First-principles data

Al₂O₃/In-terminated InP(001), O atom (bonded to 1 P at 1.70 Å and 2 Al at 1.93 to 1.94 Å; bonded to the added P; 0.9 Å into the amorphous Al2O3 from the interface) at P on In's site (charge 0; 0.4 Å into the InP from the interface) in a stack
functional: r2SCAN ΔSCF on HSE06 geometries
remark: atoms' shifts narrowly missed their lab check; one small model of the interface; this charge may be bound only by the small cell
ΔEB(O 1s) referenced to the average line position inside the a-Al₂O₃ layer without the defect: 0.60 eV

amorphous Al₂O₃ film on amorphous InGa₃Zn₂O₈, O atom (bonded to 1 S at 1.50 Å and 1 Zn at 2.04 Å with an angle of 128°; bonded to the added S; 1.5 Å into the amorphous InGa3Zn2O8 from the interface) at an O vacancy with added S (charge +6; 0.3 Å into the amorphous InGa3Zn2O8 from the interface) in a stack
functional: HSE06 ΔSCF
remark: atoms' shifts narrowly missed their lab check; one small model of the interface; includes a wider rearrangement of the stack; an unsure alignment; atoms move off their sites; the passivant doesn't stay bonded at the defect
ΔEB(O 1s) referenced to the average line position inside the a-InGa₃Zn₂O₈ layer without the defect: 2.04 eV

amorphous In-Zn mixed oxide with a molar In-to-Zn ratio of 2:1, O atom (neighbours Zn at 2.01 Å (which has 4 O), In at 2.11 Å (5 O), In at 2.11 Å (6 O); 2.48 Å from the defect) at an O vacancy with one H 3.8 Å away (charge -1; as H on metal; the missing O was bonded to 3 In and 1 Zn; the metals nearest to the vacant site are Zn at 1.8 Å, In at 1.8 Å, In at 2.2 Å, Zn at 2.9 Å and In at 3.2 Å)
functional: HSE06 ΔSCF on r2SCAN geometries
remark: not checked against measurements; a learned potential made the glass; it may ionize in a larger cell; metals trap two of the electrons, and in HSE06 such forms are almost never as stable as charge +1; without the cell's charged background, about 0.2 eV higher per unit of positive charge
O 1s binding energy relative to the average for oxygen in the defect-free film: -0.87 eV

orthorhombic Hf₀.₅Zr₀.₅O₂(100)/amorphous SiO₂ stack, O atom (bonded to 2 Hf at 2.06 to 2.36 Å and 2 Zr at 2.14 to 2.28 Å; 2.4 Å from the defect's centre; 5.4 Å into the orthorhombic Hf0.5Zr0.5O2 from the interface) at an O vacancy (charge +1; spin moment 1 μB; 4.5 Å into the orthorhombic Hf0.5Zr0.5O2 from the interface) in a stack
functional: HSE06 ΔSCF
remark: atoms' shifts narrowly missed their lab check; one small model of the interface; the alloy is an ordered stand-in; the mean of any spin-split line
EB(O 1s, with defect) − EB(O 1s, same atom without defect): 0.24 eV

uncovered (110) face of copper, O atom (in ClMoO2; bonded to Mo, and to Cu of the surface) of the adsorbed product of the step MoO2Cl2 → MoO2Cl* + Cl*, coverage 0.93 per nm²
functional: PBEsol ΔSCF on r2SCAN+rVV10 geometries
remark: not checked against measurements; not fully relaxed in its magnetic state; the product may have lower forms
BE(O 1s) + Φ(adsorbate-free surface) − BE(O 1s, O bonded to Mo in MoO₂Cl₂ gas): -3.49 eV

amorphous In-Ga mixed oxide with a molar In-to-Ga ratio of 3:1, O atom (of a hydroxyl; neighbours In at 2.23 Å (which has 6 O), In at 2.24 Å (5 O), In at 2.35 Å (6 O); H at 1.027 Å; 1.03 Å from the defect) at interstitial H (charge -1; as a hydroxyl; nearest metals In at 2.3 Å, In at 2.4 Å, In at 2.7 Å, In at 2.9 Å and In at 2.9 Å)
functional: LAK ΔSCF on r2SCAN geometries
remark: a learned potential made the glass; metals trap two of the electrons, and in HSE06 such forms are almost never as stable as charge +1; without the cell's charged background, about 0.2 eV higher per unit of positive charge
O 1s binding energy relative to the average for oxygen in the defect-free film: 0.73 eV

A-La₂O₃, Ge-vacancy pair (GeLa–VO), charge +3, on the O site with 6 La at 2.73 Å and the O site with 4 La at 2.37 to 2.45 Å, atom: O with 1 Ge at 1.78 Å and 3 La at 2.52 to 2.90 Å, 1.8 Å from the defect
functional: r2SCAN ΔSCF
remark: such values missed their lab check
O 1s core-level shift relative to the same site in the perfect crystal: 1.48 eV
O 1s core-level shift with respect to the site-averaged pristine bulk value: 1.61 eV
initial-state component of the oxygen 1s XPS chemical shift, referenced to the same crystallographic site in the defect-free host: 1.26 eV
screening contribution to the O 1s binding-energy shift with respect to the corresponding site in the pristine crystal: 0.22 eV

amorphous In-Ga mixed oxide with a molar In-to-Ga ratio of 1:5, O atom (neighbours Ga at 1.87 Å (which has 4 O), Ga at 1.98 Å (4 O), Ga at 1.99 Å (4 O), In at 2.28 Å (6 O); H at 2.28 Å; 2.28 Å from the defect) at an O vacancy holding two H (charge 0; as two H on metals; the missing O was bonded to 3 Ga; nearest metals Ga at 2.0 Å, Ga at 2.1 Å, Ga at 2.5 Å, Ga at 3.4 Å and In at 3.5 Å)
functional: r2SCAN ΔSCF
remark: not checked against measurements; a learned potential made the glass
O 1s binding energy relative to the average for oxygen in the defect-free film: 0.34 eV

hydroxylated anatase TiO₂(001) at a terminal OH coverage of 4.7 nm⁻², O atom (bonded to O and 3 Ti of the surface) of adsorbed atomic O, coverage 0.78 per nm²
functional: r2SCAN ΔSCF on r2SCAN+rVV10 geometries
remark: not checked against measurements; the real surface's full reconstruction is left out; a bond of the surface opens; less sure, as electrons probably drifted into a level that the hole pulls down
O 1s binding energy shift relative to O bonded to 2 H in gas-phase H₂O: -1.52 eV
O 1s final-state shift (screening part only) vs. O bonded to 2 H in H₂O(g): -4.44 eV

α-cristobalite SiO₂(101) slab with single (Q3) silanols at a coverage of 4.9 nm⁻², O atom (in C5H5MgO3; bonded to C and O; accepting an H bond from O; one of 2 alike) of the adsorbed product of the step O-Mg(C5H5)* + O3 → O-Mg(C5H5O3)* (earlier: MgCp2 binds at O-H and loses Cp as CpH), coverage 0.61 per nm²
functional: HSE06 ΔSCF on r2SCAN+rVV10 geometries
remark: not checked against measurements; the product may have lower forms; less sure, as electrons probably drifted into a level that the hole pulls down
O 1s core-level shift with respect to O bound to another O in gaseous O₃: -3.30 eV

fluorinated monoclinic HfO2(001), with 7.6 bridging F per nm², O atom (bonded to C, and to Hf of the surface) of intact adsorbed CO2, coverage 0.95 per nm²
functional: r2SCAN ΔSCF on r2SCAN+rVV10 geometries
remark: not checked against measurements; one of several forms of this termination; the surface is metastable, as it has a lower form
O 1s binding energy shift relative to O bonded to C in gas-phase CO₂: -0.32 eV
initial-state component of the O 1s binding energy shift with respect to O bound to C in gaseous CO₂: 1.33 eV
final-state term of ΔBE(O 1s) vs. gas-phase CO₂ (reference O bonded to C): -1.65 eV

uncovered (110) face of molybdenum, O atom (bonded to H and C, and to Mo of the surface) of intact adsorbed 2,2,6,6-tetramethyl-3,5-heptanedione (enol), coverage 0.65 per nm²
functional: r2SCAN ΔSCF on r2SCAN+rVV10 geometries
remark: not checked against measurements
core-level O 1s binding-energy shift (relative to O bonded to H and C in gaseous Hthd, after adding the adsorbate-free surface's work function): -0.09 eV
initial-state part of the O 1s shift (relative to O bonded to H and C in gaseous Hthd, after adding the adsorbate-free surface's work function): 2.43 eV
final-state (screening) part of the O 1s shift (relative to O bonded to H and C in gaseous Hthd, after adding the adsorbate-free surface's work function): -2.52 eV